1. Hf_Ti in Al3Ti(110) (Al-terminated, site depth 4.0 Å): rev-vdW-DF2 (remark: run without spin, though it may be magnetic) Δz of Hf from the topmost clean-surface atoms (positive outward) -3.98 angstrom, off-site displacement of Hf 0.04 angstrom, nearest Hf–Al separation 2.76 angstrom, Bader charge on Hf 0.58 e, maximum relaxation distance of any host atom 0.11 angstrom
2. one Hf atom filling a single Si vacancy in the top atomic layer of the Si-terminated (011) facet of IrSi, lattice constants ordered b < a < c: rev-vdW-DF2 Δz of Hf from the topmost clean-surface atoms (positive outward) 0.51 angstrom, off-site displacement of Hf 0.53 angstrom, nearest Hf–Ir separation 2.60 angstrom, nearest Hf–Si separation 2.87 angstrom, Bader charge on Hf 1.42 e, maximum relaxation distance of any host atom 0.25 angstrom
3. hafnium incorporated at one Al lattice site 5.8 Å beneath the RuAl(100) surface (Al-terminated): rev-vdW-DF2 Δz of Hf from the topmost clean-surface atoms (positive outward) -5.75 angstrom, off-site displacement of Hf 0.04 angstrom, nearest Hf–Ru separation 2.66 angstrom, nearest Hf–Al separation 3.00 angstrom, Bader charge on Hf 1.42 e, maximum relaxation distance of any host atom 0.11 angstrom
4. substitutional Hf at a site 3.8 Å below the Ir(100) surface: rev-vdW-DF2 (remark: the real surface reconstructs, unlike this one) Δz of Hf from the topmost clean-surface atoms (positive outward) -3.76 angstrom, off-site displacement of Hf 0.01 angstrom, nearest Hf–Ir separation 2.74 angstrom, Bader charge on Hf 1.62 e, maximum relaxation distance of any host atom 0.08 angstrom
5. substitutional Hf atom in the top layer of Mo(110): rev-vdW-DF2 Δz of Hf from the topmost clean-surface atoms (positive outward) 0.26 angstrom, off-site displacement of Hf 0.26 angstrom, nearest Hf–Mo separation 2.82 angstrom, Bader charge on Hf 0.90 e, maximum relaxation distance of any host atom 0.09 angstrom
6. one Hf atom filling a single Si vacancy 3.0 Å beneath the Co/Si-terminated (100) facet of CoSi: rev-vdW-DF2 Δz of Hf from the topmost clean-surface atoms (positive outward) -2.85 angstrom, off-site displacement of Hf 0.13 angstrom, nearest Hf–Co separation 2.46 angstrom, nearest Hf–Si separation 2.71 angstrom, Bader charge on Hf 1.35 e, maximum relaxation distance of any host atom 0.34 angstrom
7. single Hf-for-Ti substitution 4.2 Å under the Al-terminated (110) face of γ-phase TiAl, (hkl) based on the 4-atom cell: rev-vdW-DF2 Δz of Hf from the topmost clean-surface atoms (positive outward) -4.12 angstrom, off-site displacement of Hf 0.03 angstrom, nearest Hf–Ti separation 2.84 angstrom, nearest Hf–Al separation 2.87 angstrom, Bader charge on Hf 0.33 e, maximum relaxation distance of any host atom 0.09 angstrom
8. Hf in place of one Ti atom 2.2 Å below the Ti(0001) surface: rev-vdW-DF2 (remark: magnetic, but relaxed without spin) Δz of Hf from the topmost clean-surface atoms (positive outward) -2.10 angstrom, off-site displacement of Hf 0.07 angstrom, nearest Hf–Ti separation 2.82 angstrom, Bader charge on Hf -0.55 e, maximum relaxation distance of any host atom 0.14 angstrom